DFT results

Q: What does r2SCAN+rVV10 give for the reaction H2(g) → H* + H* (dissociative adsorption) at two atoms of one trimer (bare As and bare As) on clean (2×2)-reconstructed GaAs(111)B surface (1.66 nm² supercell)?
A: The H-As distance at the transition state (a bond that the reaction forms, shorter of two) is 2.25 Å, the H-As distance at the transition state (a bond that the reaction forms, longer of two) is 2.41 Å, the H-H distance at the transition state (a bond that the reaction breaks) is 0.79 Å and the lower bound on the transition state's imaginary frequency is 360 cm-1.